Simulation summary

r2SCAN meta-GGA run on MnGeO (Imm2), at 300 K finished: median speed of heat-carrying phonons along the highest-κ direction = 2.1 km s⁻¹, median lifetime of the phonons responsible for heat conduction along the easiest heat-flow direction = 1.8 ps
r2SCAN+U and HSE06 run on CsFe(HPO₄)F₂ (C222₁) finished: elastic constant C44 = 26.1 GPa, elastic constant C55 = 34.6 GPa, elastic constant C66 = 20.9 GPa
r2SCAN + SOC run on LuBiO3 (C2/c), electrons finished: absolute Seebeck coefficient S(T = 900 K) at doping level N = 1e+18 cm⁻³ = -633 μV/K, absolute Seebeck coefficient S(T = 900 K) at doping level N = 1e+19 cm⁻³ = -436 μV/K, absolute Seebeck coefficient S(T = 900 K) at doping level N = 1e+20 cm⁻³ = -248 μV/K, absolute Seebeck coefficient S(T = 900 K) at doping level N = 1e+21 cm⁻³ = -102 μV/K
HSE06 + SOC run on BaCu2F8 (C2), holes (remark: The holes are so heavy that they may hop rather than move in bands, which the calculation assumes) finished: absolute Seebeck coefficient S(T = 300 K) at doping level N = 1e+18 cm⁻³ = 729 μV/K, absolute Seebeck coefficient S(T = 300 K) at doping level N = 1e+19 cm⁻³ = 530 μV/K, absolute Seebeck coefficient S(T = 300 K) at doping level N = 1e+20 cm⁻³ = 333 μV/K, absolute Seebeck coefficient S(T = 300 K) at doping level N = 1e+21 cm⁻³ = 147 μV/K
r2SCAN+U run on NiCrO(PO4) (C2/c), at 300 K finished: median mean free path (MFP) of heat-conducting phonons = 41 nm, κ-weighted median phonon speed = 4.1 km s⁻¹, median lifetime of the phonons responsible for heat conduction = 11 ps
r2SCAN+U run on CaFe₂(P₂O₇)₂ (P-1) finished: phonon cut-off frequency ν_max = 1282 cm⁻¹, highest longitudinal-optic mode frequency at the Brillouin zone centre = 1280 cm⁻¹, first moment of the normalized phonon density of states = 501 cm⁻¹, Debye characteristic temperature from the first moment of the phonon spectrum = 961 K, widest gap in the phonon density of states = 179 cm⁻¹, zero-point energy = 93.2 meV/atom
r2SCAN meta-GGA run on Ba₂CuSi₂O₇ (P-42₁m), at 300 K finished: lattice thermal conductivity = 1.8 W/mK, isotopically pure lattice thermal conductivity = 1.8 W/mK, lattice thermal conductivity κL for 100 nm grains = 1.4 W/mK, lattice thermal diffusivity = 0.92 mm²/s, volumetric heat capacity at constant volume = 1.98 MJ/(m³ K), heat-capacity-weighted anharmonic linewidth (% of frequency) = 4.0
r2SCAN meta-GGA run on InGaWO₆ (P-31c) (remark: without LO-TO splitting) finished: highest Γ-point phonon frequency = 816 cm⁻¹
r2SCAN+U and HSE06 run on low-temperature NaTiSi₂O₆ pyroxene finished: highest polar longitudinal optical phonon frequency = 1164 cm⁻¹
r2SCAN meta-GGA run on AgIrF5 (C2/c), at 300 K finished: lattice contribution to the thermal conductivity parallel to a = 1.2 W/mK, κL,b = 0.45 W/mK, LTC along the c-axis = 0.90 W/mK
HSE06 + SOC run on Hf₂Ni₂GaBi (I-42d), electron transport finished: maximum S²σ/τ at room temperature = 11 ×10¹⁰ W/(m K² s), maximum S²σ/τ at 600 K = 31 ×10¹⁰ W/(m K² s), maximum S²σ/τ at 900 K = 54 ×10¹⁰ W/(m K² s)
r2SCAN meta-GGA run on La₃AgGeS₇ (P6₃) finished: mean on-site interatomic force constant (IFC) for Ag = 98 N/m, mean on-site interatomic force constant (IFC) for La = 106 N/m, mean on-site interatomic force constant (IFC) for Ge = 263 N/m, mean on-site interatomic force constant (IFC) for S = 114 N/m